Simulation summary

| formula | space group | method | remark | C13 [GPa] | C33 [GPa] | C44 [GPa] | highest spin magnetic moment among all atomic sites [μ_B] | VRH Poisson's ratio | longitudinal sound speed in the polycrystalline material [km s⁻¹] |
|---|---|---|---|---|---|---|---|---|---|
| MnIr2In4 | R-3m | DFT (r2SCAN) | not the ground state | 76.80 | 220.8 | 40.17 | 4.018 | 0.373 | 3.976 |